DFT results

Crystal; System; expt.; Functional; Calculated lowest direct bandgap [eV]
rock-salt BaSe; +2.4% uniaxial strain along [111]; unstrained BaSe (NaCl structure, Fm-3m): smallest direct gap 3.66 eV (2 K, at X); PBE0; 3.761